Task: estimate the TASK result for As on Ga's site near the interface of Al2O3 on As-terminated In0.5Ga0.5As(001) (5.4 Å into the In0.5Ga0.5As from interface 2, the lower As-terminated (001) face of In0.5Ga0.5As against Al2O3, at a site bonded to 4 As) (remark: one site in one model; not converged with the cell's size; the same calculation in HSE06 missed its lab check).
Answer: effective electron correlation energy, U_eff, of the defect in charge state -1 -0.23 eV

Task: estimate the r2SCAN+rVV10 result for the band of the N-H stretch of hydrogen-bonded NH2 bonded to Hf and Si (the lower in wavenumber of 2 such; one mode per cell) at the reacting site after the step N-HfCl3* + NH3 → N-HfCl2(NH2)* + HCl (earlier: HfCl4 binds at N-H and loses Cl as HCl) on β-Si₃N₄(0001) functionalized with NH₂ at 6.0/nm² and NH at 6.0/nm² (simulation cell of 1.5 nm²) (remark: the product may have lower forms).
Answer: average length of the stretching bonds 1.034 Å, axial component of the bond's Cartesian interatomic force constant 33.2 eV/Å² and H-bond length d(H···N) 2.00 Å

Task: estimate the r²SCAN result for substitutional N on the O site in amorphous Ga-Zn-O (Ga:Zn = 5:1) (site mean, EF set to the CBM, μ values = ½E(N₂) and ½E(O₂)) (remark: a learned potential made the glass; not checked against measurements, and a related check on crystals missed).
Answer: charged-state formation energy (q = +1) 6.02 eV and charged-state formation energy (q = -1) 3.38 eV

Q: What does HSE06 ΔSCF on r2SCAN+rVV10 geometries give for an F atom (in F5Mo; bonded to Mo; accepting an H bond from O; one of 4 alike) of reacted MoF6 (split into F5MoO (with O from the slab, on Hf) and F (on Hf)) on hydroxylated monoclinic HfO2(001), with 7.6 bridging OH per nm² (coverage 0.95 per nm²) (remark: its lab check passed, but had no case like this; other products may be lower)?
A: The F 1s core ionization energy (relative to the vacuum level of the surface with no adsorbate, calibrated using one experimental peak) is 690.70 eV.

Task: estimate the harmonic transition-state theory on r2SCAN+rVV10//rev-vdW-DF2 result for the elementary step Ti(CH₃)Cl₃* → Ti(CH₂)Cl₃* + H* on the Si termination of C54-TiSi₂(111) at 8.8 nm⁻² Si precoverage (A = 1.36 nm²) (remark: the same calculation in rev-vdW-DF2 missed its lab check on clean surfaces' barriers; only an estimate, as no saddle converged; may be too fast, as any rise to the separated fragments isn't counted).
Answer: log10 of the forward rate constant in s⁻¹ at 200 °C 2.0, log10 of the forward rate constant in s⁻¹ at 300 °C 3.7, log10 of the forward rate constant in s⁻¹ at 400 °C 4.9 and common logarithm of the reaction probability per molecule striking the surface from the gas at 300 °C -9.1

Task: estimate the ωB97M-V//ωB97X-D3(BJ) result for the homogeneous gas reaction in which B(CH₂CH₃)₂(CH₃) and Zn(C₂H₅)₂ swap ligands to yield B(CH₂CH₃)₃ and Zn(C₂H₅)(CH₃) (remark: not checked against measurements).
Answer: 298 K enthalpy of the transition structure for elementary step 1 of 2 on the singlet PES relative to infinitely separated reactants 13.9 kJ/mol

Task: estimate the optB88-vdW//rev-vdW-DF2 result for bond cleavage in N₂H₄* yielding NH₂NH* and H* on the (111) facet of Ir after preadsorption of 1.2 C5H4Et per nm² (A = 1.61 nm²) (remark: the same calculation in rev-vdW-DF2 missed its lab check on clean surfaces' barriers).
Answer: activation energy from the adsorbed reactant 0.78 eV and reverse Ea relative to isolated adsorbed products 0.78 eV

Q: What does rev-vdW-DF2 give for inward diffusion of Si at the Al-terminated Al3Ti(110) surface (1.4 Si atoms/nm², from its most stable site up to 2.15 Å deep to that 2.15 to 5 Å deep) (remark: not checked against measurements; metastable, as a structure with a displaced host atom lies over 1 eV lower; a lower minimum on the outer side makes the barrier from there higher; the saddle leads to a state with a displaced host atom; not the effective barrier, as the route passes a lower minimum that would trap the atom)?
A: The ETS − EIS without zero-point energy is 0.70 eV.

Q: What does r2SCAN+rVV10 give for a surface Pt atom (bonded to 9 Pt, and to Cl of the adsorbate; 0.1 Å above the adsorbate-free surface's top heavy atom; one of 2 alike) beside intact adsorbed HfCl4 on Pt(111) (clean surface) (at a coverage of 0.94/nm²)?
A: The shortest Pt–Pt bond length is 2.77 Å, the maximum Pt–Pt bond length is 2.85 Å and the Pt–Cl bond length to the adsorbate is 2.42 Å.

Q: What does ωB97M-V//ωB97X-D3(BJ) give for the gas-phase reaction Ru(C2H5)Cp(CO)2 + Si(NH2)(OSiH3)3 → Ru(NHSi(OSiH3)3)Cp(CO)2 + C2H6 (second reactant: a molecular model of an amino group on oxide; surface modeled: silicon oxynitride) (remark: not checked against measurements)?
A: The 298 K enthalpy of the transition structure for elementary step 1 of 3 on the singlet PES relative to infinitely separated reactants is 195.2 kJ/mol.

Q: What does HSE06 ΔSCF on r2SCAN+rVV10 geometries give for a C atom (in C5H7O2; bonded to 2 O and 2 C) of reacted acetylacetone (enol) (split into C5H7O2 (on C) and H (on C)) on clean diamond C(100)(2×1), symmetric-dimer reconstruction (at a coverage of 0.99/nm²) (remark: other products may be lower)?
A: The C 1s core ionization energy (relative to the vacuum level of the surface with no adsorbate, calibrated using one experimental peak) is 293.29 eV and the ΔBE(C 1s) vs. the substrate peak is 2.29 eV.

Q: What does rev-vdW-DF2 give for the reaction Ni(tmeda)Cl2* + SiH3* → Ni(tmeda)Cl* + SiH3Cl* on Ni/Si-terminated NiSi(010) (axes b < a < c) (tmeda: tetramethylethylenediamine) (remark: this method missed its lab check; a pose with a barely broken bond is lower; the path may rise further; only an estimate, as no saddle converged)?
A: The energy barrier measured from the isolated adsorbed reactants is 0.32 eV.

Q: What does HSE06 give for Si on Hf's site near the interface of monoclinic HfO2(001) on amorphous SiO2 (site bonded to 7 O atoms, 3.9 Å on the monoclinic HfO₂ side of interface 1) (remark: one site in one model)?
A: The net magnetic moment (spin only) in charge state +2 is 0.00 μB, the shortest bond length of the Si atom, to O, charge state +2 is 1.685 Å and the IAO atomic charge of Si for the defect in charge state +2 is 1.68 e.

Task: estimate the DD-r2SCAN result for a Sb_B center in zinc blende BAs (μ_tot(q = +1) = 1 μB, μ_tot(q = 0) = 0 μB) (remark: such values missed their lab check).
Answer: reorganisation energy λ for q = +1, starting at the q = 0 equilibrium geometry 0.24 eV, dimensionless Huang–Rhys coupling constant S for the defect relaxing in charge state +1 from its charge 0 geometry 23, effective phonon energy ħΩ in charge state +1, along the +1/0 configuration coordinate 10 meV, reorganisation energy λ for q = 0, starting at the q = +1 equilibrium geometry 0.11 eV, dimensionless Huang–Rhys coupling constant S for the defect relaxing in charge state 0 from its charge +1 geometry 9.7 and effective phonon energy ħΩ in charge state 0, along the +1/0 configuration coordinate 12 meV

Q: What does RPBE//r2SCAN+rVV10 give for the reaction Ti(HCOO)* + 3 F* → Ti vacancy + TiF3(HCOO)(g) at a top Ti atom (originally bonded to 4 O and 2 F) on anatase TiO₂(101) covered with 10.3 F per nm² (cell area 1.16 nm²) (remark: not checked against measurements)?
A: The etch product desorption energy is 0.91 eV.

Task: estimate the DD-RSH-CAM result for Zn on Al's site in Al8SbAs7 in F-43m (an ordered alloy, on the 16e site with 3 As + 1 Sb neighbours at a mean 2.49 Å) (remark: a further charge may be stable; this method missed its lab check).
Answer: highest thermodynamically stable charge state 0.00 e and minimum stable charge state -1 e